First-principles data

crystal  space group  system  theory  remark  result
zinc-blende gallium arsenide  -  substitutional osmium on the gallium site, minimum-energy configuration at every charge state  DD-r²SCAN  -  relaxation volume for q = +1, EF at the VBM -1.2 Å³; relaxation volume ΔV_rel of the +1 charge state, Fermi energy at the conduction band edge 16.9 Å³; rate of change of the formation energy with equibiaxial tensile strain in (001), charge +1, Fermi level at the top of the valence band 7 meV/%; formation energy change per unit tensile strain under [110] uniaxial stress, q = +1, EF at the valence band maximum 3 meV/%
wurtzite GaN  P63mc  B on Ga's site next to Cd on Ga's site, in its lowest form at each charge  HSEsol  not checked against measurements  relaxation volume for q = -1, EF at the VBM -5.0 Å³; relaxation volume ΔV_rel of the -1 charge state, Fermi energy at the conduction band edge -10.9 Å³; rate of change of the formation energy with equibiaxial tensile strain in (001), charge -1, Fermi level at the top of the valence band 116 meV/%; dE_f/dε for uniaxial stress ∥ [100] (ε > 0 in tension, q = -1, EF = E_VBM, min. over orientations) 15 meV/%; max. dE_f/dε over orientations (uniaxial stress ∥ [100], tensile ε > 0, q = -1, EF = E_VBM) 53 meV/%
B1 magnesium oxide  -  substitutional boron on the magnesium site next to substitutional titanium on the magnesium site, minimum-energy configuration at every charge state  DFT (r2SCAN)  not checked against measurements  relaxation volume for q = +2, EF at the VBM 5.8 Å³; relaxation volume ΔV_rel of the +2 charge state, Fermi energy at the conduction band edge 25.4 Å³
quartz (silica)  P3221  substitutional fluorine on the oxygen site next to substitutional hafnium on the silicon site, minimum-energy configuration at every charge state  DD-r²SCAN  not checked against measurements  relaxation volume for q = +1, EF at the VBM 7.9 Å³; relaxation volume ΔV_rel of the +1 charge state, Fermi energy at the conduction band edge 28.5 Å³; rate of change of the formation energy with equibiaxial tensile strain in (001), charge +1, Fermi level at the top of the valence band -38 meV/%; dE_f/dε for uniaxial stress ∥ [100] (ε > 0 in tension, q = +1, EF = E_VBM, min. over orientations) -62 meV/%; max. dE_f/dε over orientations (uniaxial stress ∥ [100], tensile ε > 0, q = +1, EF = E_VBM) 31 meV/%
alpha-Al2O3  R-3c  La on Al's site, in its lowest form at each charge  HSEsol  not checked against measurements  relaxation volume for q = +1, EF at the VBM 17.8 Å³; relaxation volume ΔV_rel of the +1 charge state, Fermi energy at the conduction band edge 25.8 Å³
baddeleyite-type hafnium oxide  -  substitutional scandium on the hafnium site next to substitutional tantalum on the hafnium site, minimum-energy configuration at every charge state  HSEsol  not checked against measurements  relaxation volume for q = +1, EF at the VBM -4.4 Å³; relaxation volume ΔV_rel of the +1 charge state, Fermi energy at the conduction band edge -2.6 Å³
cubic diamond (carbon)  -  substitutional beryllium atom next to the vacancy, minimum-energy configuration at every charge state  DD-r²SCAN  -  relaxation volume for q = -2, EF at the VBM 2.0 Å³; relaxation volume ΔV_rel of the -2 charge state, Fermi energy at the conduction band edge 0.2 Å³; rate of change of the formation energy with equibiaxial tensile strain in (001), charge -2, Fermi level at the top of the valence band -103 meV/%; dE_f/dε for uniaxial stress ∥ [110] (ε > 0 in tension, q = -2, EF = E_VBM, min. over orientations) -141 meV/%; max. dE_f/dε over orientations (uniaxial stress ∥ [110], tensile ε > 0, q = -2, EF = E_VBM) 39 meV/%
Ni2Al3  P-3m1  ruthenium at an interstitial site next to the aluminum vacancy, vacancy on the 2d Al site, in a hole beside the vacant site  DFT (r2SCAN)  -  point-defect relaxation volume from a 180-site supercell calculation 0.9 Å³; separation between the defect atom and its nearest Al neighbour 2.48 Å; separation between the Ru defect and the vacancy center 2.40 Å; Bader net charge of the ruthenium atom forming the defect -2.58 e
cubic calcium fluoride  -  nitrogen at an interstitial site, in the energetically most favorable arrangement on its migration route  DFT-PBEsol  not checked against measurements  relaxation volume for q = +1, EF at the VBM 11.9 Å³; relaxation volume ΔV_rel of the +1 charge state, Fermi energy at the conduction band edge 22.8 Å³
monoclinic zirconia  P21/c  substitutional calcium on the zirconium site next to substitutional tantalum on the zirconium site, minimum-energy configuration at every charge state  DFT (r2SCAN)  not checked against measurements  relaxation volume for q = -1, EF at the VBM 4.0 Å³; relaxation volume ΔV_rel of the -1 charge state, Fermi energy at the conduction band edge 3.8 Å³; rate of change of the formation energy with equibiaxial tensile strain in (001), charge -1, Fermi level at the top of the valence band -76 meV/%; formation energy change per unit tensile strain under [100] uniaxial stress, q = -1, EF at the valence band maximum -55 meV/%
BN  F-43m  La on B's site next to a vacancy of B, in the lowest form on its migration path  DFT (r2SCAN)  not checked against measurements  relaxation volume for q = -3, EF at the VBM 25.8 Å³; relaxation volume ΔV_rel of the -3 charge state, Fermi energy at the conduction band edge 24.2 Å³
rutile tin dioxide  -  ruthenium at an interstitial site, in the energetically most favorable arrangement on its migration route  DFT (r2SCAN)  a rival form or path lies close; not checked against measurements  relaxation volume for q = +2, EF at the VBM 10.8 Å³; relaxation volume ΔV_rel of the +2 charge state, Fermi energy at the conduction band edge 28.0 Å³